Simulation summary

Y3Sc2AlN6 in #156 (ε_biax = -2% in the (0001) plane) was studied in MACE-MPA-0 (machine-learned potential), where its energy difference ΔE with respect to the unstrained lattice equals 13.63 meV per atom and its average in-plane stress (tensile positive) equals -8.884 GPa.
A 2D form of MoS2 (ε_biax = +2% in plane) was studied in DFT-PBEsol, where its energy difference ΔE with respect to the unstrained lattice equals 10.35 meV per atom and its average in-plane stress (tensile positive) equals 2.790 N/m.
Within SevenNet-0 (machine-learned potential), PdNi in R-3m (-0.75% biaxial strain in the (0001) plane) is found to have an energy difference ΔE with respect to the unstrained lattice of 1.314 meV per atom and an average in-plane stress (tensile positive) of -2.141 GPa.
Within DFT-PBEsol, In3GaO6 in #146 (ε_biax = -0.8% in the (0001) plane) is found to have an energy difference ΔE with respect to the unstrained lattice of 1.836 meV per atom and an average in-plane stress (tensile positive) of -2.781 GPa.
HfTiO4 in Pc (-1.5% biaxial strain in the (010) plane, other dimensions held) was studied in PET-OMat-S (machine-learned potential), where its energy difference ΔE with respect to the unstrained lattice equals 8.207 meV per atom and its average in-plane stress (tensile positive) equals -8.268 GPa.
Within PET-OMat-S (machine-learned potential), LiFeAs in #129 (under uniaxial strain of +0.5% in the [001] direction) is found to have an energy difference ΔE with respect to the unstrained lattice of 0.118 meV per atom and a σ_uniaxial (tensile > 0) of 0.393 GPa.
Nb2TiRe in P2/m (-2.4% biaxial strain in the (001) plane) was studied in PET-OMAD-S (machine-learned potential), where its energy difference ΔE with respect to the unstrained lattice equals 13.66 meV per atom and its average in-plane stress (tensile positive) equals -5.634 GPa.
Within DFT (LDA), GaBP2 in #156 (ε_biax = +2% in the (0001) plane) is found to have an energy difference ΔE with respect to the unstrained lattice of 9.906 meV per atom and an average in-plane stress (tensile positive) of 5.020 GPa.
Sc2InN3 in #71 (strained +6.75% in shear between [100] and [010]) was studied in PET-OMAD-S (machine-learned potential), where its energy difference ΔE with respect to the unstrained lattice equals 22.29 meV per atom and its τ equals 9.192 GPa.
ZrW2TiSi4 in #25 (ε_biax = +1% in the (100) plane) was studied in SevenNet-0 (machine-learned potential), where its energy difference ΔE with respect to the unstrained lattice equals 1.781 meV per atom and its average in-plane stress (tensile positive) equals 1.741 GPa.
Within PET-OMat-S (machine-learned potential), HfTi7Si8 in Cm (-2.4% uniaxial strain along [010], other dimensions held) is found to have an energy difference ΔE with respect to the unstrained lattice of 7.133 meV per atom and a σ_uniaxial (tensile > 0) of -6.381 GPa.
Mn2Co2N in #123 (ε_biax = +1% in the (110) plane) was studied in PET-OMat-S (machine-learned potential), where its energy difference ΔE with respect to the unstrained lattice equals 2.020 meV per atom and its average in-plane stress (tensile positive) equals 2.929 GPa.
Within MACE-MPA-0 (machine-learned potential), FeB-type YNi in #62 (ε_biax = +1.6% in the (001) plane) is found to have an energy difference ΔE with respect to the unstrained lattice of 3.091 meV per atom and an average in-plane stress (tensile positive) of 1.491 GPa.
Within PET-OMAD-S (machine-learned potential), GeSi2N4 in #6 ((100)-plane biaxial strain: -3.6%, cell clamped out of plane) is found to have an energy difference ΔE with respect to the unstrained lattice of 48.13 meV per atom and an average in-plane stress (tensile positive) of -20.34 GPa.
Within SevenNet-l3i5+D3(BJ) (machine-learned potential), MgCdZn4O6 in #8 (under uniaxial strain of -2.4% in the [010] direction) is found to have an energy difference ΔE with respect to the unstrained lattice of 2.306 meV per atom and a σ_uniaxial (tensile > 0) of -2.419 GPa.
Within PET-MAD-S 1.6 (machine-learned potential), HgZn4S3Se2 in #8 (ε_biax = -2% in the (0001) plane) is found to have an energy difference ΔE with respect to the unstrained lattice of 6.822 meV per atom and an average in-plane stress (tensile positive) of -2.541 GPa.
AlCu in #59 ((010)-plane biaxial strain: +3.6%, cell clamped out of plane) was studied in EAM (force field) (remark: doubtful: it relaxed to a cell whose proportions differ from the given one's by over 8%), where its energy difference ΔE with respect to the unstrained lattice equals 24.46 meV per atom and its average in-plane stress (tensile positive) equals 7.263 GPa.
Within PBE+D3(BJ), high quartz (SiO2) (ε_biax = +2% in the (0001) plane) is found to have an energy difference ΔE with respect to the unstrained lattice of 4.103 meV per atom and an average in-plane stress (tensile positive) of 2.470 GPa.
WMoCo6 in P-6m2 (+0.5% biaxial strain in the (0001) plane) was studied in PET-OMat-S (machine-learned potential), where its energy difference ΔE with respect to the unstrained lattice equals 0.873 meV per atom and its average in-plane stress (tensile positive) equals 2.425 GPa.
SrPdGa3 in #63 (under uniaxial strain of +2% in the [100] direction) was studied in SevenNet-l3i5 (machine-learned potential) (remark: doubtful: it relaxed to a cell whose proportions differ from the given one's by over 8%), where its energy difference ΔE with respect to the unstrained lattice equals 0.739 meV per atom and its σ_uniaxial (tensile > 0) equals 0.561 GPa.
PbSnTe2 in #51 (ε_biax = +0.5% in the (001) plane) was studied in optB88-vdW, where its energy difference ΔE with respect to the unstrained lattice equals 0.298 meV per atom and its average in-plane stress (tensile positive) equals 0.291 GPa.
Within DFT-PBE, Ge3Si in P3m1 (-1.5% uniaxial strain along [0001]) is found to have an energy difference ΔE with respect to the unstrained lattice of 2.570 meV per atom and a σ_uniaxial (tensile > 0) of -2.397 GPa.
CuGaO2 in Pna21 (-1.5% biaxial strain in the (100) plane, other dimensions held) was studied in DFT-PBEsol, where its energy difference ΔE with respect to the unstrained lattice equals 4.755 meV per atom and its average in-plane stress (tensile positive) equals -4.527 GPa.
Within DFT-PBEsol, HfZrO4 in #115 ((001)-plane biaxial strain: +1.5%, cell clamped out of plane) is found to have an energy difference ΔE with respect to the unstrained lattice of 8.762 meV per atom and an average in-plane stress (tensile positive) of 8.648 GPa.